Computed values

gas-phase ligand exchange ScCp2Cl + AlCl3 → ScCpCl2 + AlCpCl2 by ωB97X-D3(BJ) -> new Sc–Cl bond length in the first product 2.30 Å, Mayer bond order of the first product's new scandium–chlorine bond 1.04, net atomic charge of Sc in the first product by Hirshfeld partitioning 0.54 e, Al-C distance (new bond, second product) 2.19 Å, Al–C Mayer bond order in the second product (new bond) 2.18, partial atomic charge of aluminum in the second product (Hirshfeld method) 0.46 e